DFT results

KAg3ZrSe2S2 (Cmm2) (+3% biaxial strain in the (001) plane, other dimensions held) was studied in AM05, where its electron band mass equals 0.32 m_e. BiLi3O4 (I4/mmm) was studied in TM, where its electron band mass equals 0.61 m_e. MgSe (R-3m) was studied in HSE06+D3, where its electron band mass equals 0.25 m_e. Within optB88-vdW, C4Cl6Ge2O4Ru (P2_1/c) (P = 2 GPa) (remark: doubtful) is found to have an electron band mass of 4.14 m_e. BiCsH (C2/m) was studied in HSE, where its electron band mass equals 0.39 m_e. Within vdW-DF-C09, YBiC3N6 (Cm) (remark: doubtful) is found to have an electron band mass of 0.80 m_e. ScLuO3 (R3m) (lattice fixed to that of GaScO3) was studied in r²SCAN, where its electron band mass equals 0.77 m_e. Within GGA-PBEsol, Zn3BeSe4 (P-43m) ([001] axis strained uniaxially by +1.5%) is found to have an electron band mass of 0.13 m_e.